Computed values

a free-standing (100) film of 8 cation layers cut from tetragonal (P42/nmc) Hf0.5Zr0.5O2, indexed on a 3.6 × 3.6 × 5.2 Å cell, Hf and Zr in alternate planes, at -3% biaxial strain, bare; r2SCAN+rVV10 (remark: not checked against measurements; the film left that phase as it relaxed, and what it became depends on the search); mean Bader charge of the cations in cation layer 1, counted inward from the surface and averaged over the two faces: 2.60 e; mean Bader charge of the cations in cation layer 2, counted inward from the surface and averaged over the two faces: 2.66 e; mean Bader charge of the cations in cation layer 3, counted inward from the surface and averaged over the two faces: 2.67 e; mean Bader charge of the cations in cation layer 4, counted inward from the surface and averaged over the two faces: 2.67 e